- a Si dangling bond (backed by three C) near the interface of SiO2 on 4H-SiC(1-100), 0.2 Å into the 4H-SiC from interface 1, total charge 0, reaction: Si• + HF → Si-F + H: r²SCAN + harmonic transition-state theory (remark: one path at one site in one model; the released atom ends up bonded, not free; a higher saddle may be missing; the products have a lower arrangement; only H's modes are counted, with one too many at the saddle; no tunnelling; not checked against measurements) reverse-rate isotope ratio, H over D, at T = 125 °C 1.2, reverse-rate isotope ratio, H over D, at T = 400 °C 1.1
- N(Si)2 dangling-bond defect near the Si(001)/Si₂N₂O interface, 0.9 Å into the amorphous Si2N2O from interface 1, total charge +1, reaction: N-H → bare N + H in a nearby bond: r²SCAN + harmonic transition-state theory (remark: one path at one site in one model; only H's modes are counted, with one too many at the saddle; no tunnelling; not checked against measurements) reverse-rate isotope ratio, H over D, at T = 125 °C 1.5, reverse-rate isotope ratio, H over D, at T = 400 °C 1.2